HSE06 on r²SCAN geometries run on amorphous InGaZnO4, Ga atom (bonded to 4 O; 2.71 Å from the defect) at interstitial H (charge -1; as H on metal; nearest metals In at 1.8 Å, In at 2.0 Å, Ga at 2.7 Å, Zn at 2.7 Å and Zn at 3.0 Å) (remark: such values missed their lab check; a learned potential made the glass; usually not the lowest form at this charge; includes a lasting rearrangement of the glass; the sign means little, as η is near 1) finished: quadrupole coupling C_Q of ⁷¹Ga = 15.0 MHz